We ran optB88-vdW on HfSe2 (Pa-3, no. 205) and found that its G_Hill is 35.54 GPa, its VRH Young's modulus is 94.12 GPa and its energy relative to the 1T phase is 312.4 meV/atom. We ran GLLB-SC on ordered Ba0.5Ca0.5TiO3 (P4/mmm, no. 123) (P = 8 GPa) and found that its computed band-gap energy is 4.0 eV.